crystal  system  functional  remark  isotropic ⁷⁵As hyperfine coupling a [MHz]  axial ⁷⁵As hyperfine coupling b (A∥ = a + 2b) [MHz]
GaAs  Si atom occupying an As lattice site complexed with a Ga antisite on the As site ($\mathrm{Si_{As}}$–$\mathrm{Ga_{As}}$), charge +1, spin 1, about Cs symmetry, nucleus: As with 4 Ga at 2.42 to 2.47 Å, 4.03 Å from the atom with the most spin, mean of 2 alike  HSE06  the ground state is unsure; the isotropic part lacks core polarization; in a test radical the isotropic part was over 25% off the all-electron value  7.76  11.1